Simulation summary

[rev-vdW-DF2] antiparallel bilayer SnSe2 halfway between the AbC AcB and AbC BaC stackings, compressed along the stacking direction at 8 GPa, stacking written bottom first, anions in caps (remark: not checked against measurements; sensitive to the choice of valence shells): H − H(AbC AcB) = 98.51 meV per unit cell, spacing of the atomic planes bounding the van der Waals gap = 2.296 Å
[LDA] antiparallel bilayer ZrSe2 halfway between the AbC AcB and AbC BaC stackings, compressed along the stacking direction at 1 GPa, stacking written bottom first, anions in caps (remark: not checked against measurements; rough, as the gap is nearly or fully closed): H − H(AbC AcB) = 17.74 meV per unit cell, spacing of the atomic planes bounding the van der Waals gap = 2.895 Å